DFT results

| formula | space group | case | method | remark | result |
|---|---|---|---|---|---|
| SiPtO4 | P2/m | - | DFT (PBEsol) | - | lowest Γ-point phonon frequency excluding acoustic modes (imaginary reported as negative) 102.4 cm⁻¹ |
| In4Ba3O9 | R-3 | on the lattice of Ba3Sc4O9 | DFT (PBEsol) | - | lowest Γ-point phonon frequency excluding acoustic modes (imaginary reported as negative) -114.0 cm⁻¹; average electronic part of the relative permittivity 4.706; directionally averaged long-wavelength refractive index 2.169; birefringence n_∥ − n_⊥ relative to the optic axis 0.051 |
| Zn2La2I | P-6m2 | - | MACE-MPA-0 (machine-learned potential) | - | lowest Γ-point phonon frequency excluding acoustic modes (imaginary reported as negative) 65.55 cm⁻¹ |
| AgBa2As | R-3m | - | DFT (PBEsol) | - | lowest Γ-point phonon frequency excluding acoustic modes (imaginary reported as negative) 57.82 cm⁻¹ |
| Sn3NiBa | I4mm | +2% biaxial strain in the (001) plane | DFT (PBEsol) | - | lowest Γ-point phonon frequency excluding acoustic modes (imaginary reported as negative) 75.47 cm⁻¹ |
| Al4AsSb3 | Amm2 | - | PET-OMat-S (machine-learned potential) | - | lowest Γ-point phonon frequency excluding acoustic modes (imaginary reported as negative) 44.57 cm⁻¹; directionally averaged lattice thermal conductivity κ_L at 300 K 28.54 W/mK; average κ_L at 300 K (isotopically pure) 29.07 W/mK |
| Zn7S2Se3Te2 | R3m | - | Stillinger-Weber (force field) | - | lowest Γ-point phonon frequency excluding acoustic modes (imaginary reported as negative) 33.05 cm⁻¹ |
| YNa2SbO4 | P2/m | - | SevenNet-l3i5 (machine-learned potential) | - | lowest Γ-point phonon frequency excluding acoustic modes (imaginary reported as negative) -180.5 cm⁻¹ |
| Ga4P3Sb | I-42m | - | DFT (PBEsol) | - | lowest Γ-point phonon frequency excluding acoustic modes (imaginary reported as negative) 79.73 cm⁻¹; directionally averaged lattice thermal conductivity κ_L at 300 K 29.48 W/mK; basal-plane (⊥ c) lattice thermal conductivity at T = 300 K 31.32 W/mK; κ_L,c(300 K) 25.80 W/mK; average κ_L at 300 K (isotopically pure) 31.07 W/mK |
| 2H-tungsten diselenide | P6_3/mmc | - | GFN1-xTB (tight binding) | doubtful: it relaxed to a cell whose proportions differ from the given one's by over 8% | lowest Γ-point phonon frequency excluding acoustic modes (imaginary reported as negative) 23.72 cm⁻¹ |
| barium hexafluorogermanate | Fm-3m | - | r2SCAN meta-GGA | - | lowest Γ-point phonon frequency excluding acoustic modes (imaginary reported as negative) -27.54 cm⁻¹; average electronic part of the relative permittivity 1.797; directionally averaged long-wavelength refractive index 1.340; birefringence n_∥ − n_⊥ relative to the optic axis 0.000 |
| Co3ZnGe2 | P6/mmm | - | MACE-MPA-0 (machine-learned potential) | - | lowest Γ-point phonon frequency excluding acoustic modes (imaginary reported as negative) 92.05 cm⁻¹ |